Simulation summary

We ran r²SCAN + Kubo-Greenwood on PBEsol geometries on vacancies created by randomly removing Si atoms in Co$_2$Si (#62) (6.2 per 100 lattice sites, i.e. 19% of the Si sublattice, ferromagnetic initialization, static lattice, directionally averaged) (remark: may be somewhat high, as the method gives the perfect crystal a resistivity too; unreliable and perhaps mostly an artifact, as the method gives even the perfect crystal a sizable resistivity; the host has few or slow carriers, so it may be off severalfold; any ferromagnetism of this host is weak, and may not be real; not fully relaxed; this functional tends to overestimate metals' moments) and found that its residual electrical resistivity of the up-spin subband alone (initial moments taken as spin up) is 140 μΩ cm and its spin-resolved residual resistivity for spin opposite to the starting magnetization is 440 μΩ cm.
When a short-circuited TiB$_2$(0001)/ZrO$_2$(001)/TiB$_2$(0001) capacitor with a polar Pca2_1 film and B-terminated electrodes (8 cation layers thick, AlB$_2$-type TiB$_2$ strained to match the film, abrupt interfaces, single domain, polarization referenced to cubic fluorite) is calculated with r²SCAN+rVV10 (remark: not checked against measurements), the out-of-plane zero-field polarization of the structure at the film center, relative to cubic fluorite is 62.9 μC/cm2, the D-field in the middle of the film is 64.7 μC/cm2, the out-of-plane strain ε$_{33}$ at the film's midplane (reference: bulk at the same in-plane lattice) is -0.7 % and the average out-of-plane polar cation–anion displacement in the bulk is 0.29 Å.
When B on Ga's site next to Li on Ga's site in wurtzite GaN (P63mc) (net spin 1 μB at charge +1 and 0 μB at charge 0, in a metastable form at charge +1) is calculated with r2SCAN (remark: the same atoms are lower as another defect; the spin is unsure; one charge would lose its carrier to a band; such barriers missed their lab check, and real ones can be far lower), the hole capture barrier E$_b$ (classical, CCD, initial charge state q = 0) is 0.10 eV.
We ran r²SCAN+rVV10 on an isolated Al adatom on the bare InAs(110) surface (remark: a lower site may have been missed) and found that its d$_{min}$(adatom–As) at the saddle point of the lowest-energy hopping path is 2.62 Å, its height h at the TS of the most favorable hop, above the top atom of the clean surface is 1.15 Å, its Bader charge at the saddle point of the lowest-barrier hop is 0.61 e and its absolute value of the Hirshfeld-projected spin moment on the adatom, easiest-hop TS is 0.46 Bohr magnetons.